Computed values

| Formula | Case | Functional | Remark | Ru 3d5/2 core-level binding energy relative to E<sub>F</sub> (calibrated against one experimental peak) [eV] | Ru 3d5/2 binding energy shift relative to the substrate peak [eV] |
|---|---|---|---|---|---|
| bare Ru(0001) | surface Ru atom (bonded to 9 Ru, and to N and Hf of the adsorbate; 0.2 Å above the adsorbate-free surface's top heavy atom; one of 2 alike) beside intact adsorbed Hf(NEtMe)4, coverage 0.63 per nm² | RPBE ΔSCF on r2SCAN+rVV10 geometries | its lab check passed, but had no case like this | 279.72 | -0.27 |